Formula  Symmetry  Method  Remark  Alloy formation enthalpy from the I-42m parent compounds BaCaZr2O6 and BaCaHf2O6 [meV atom⁻¹]
tetragonal BaCaHfZrO6  I-4, tetragonal  PBEsol  doubtful: the cell and its end members may not have kept one structure  0.155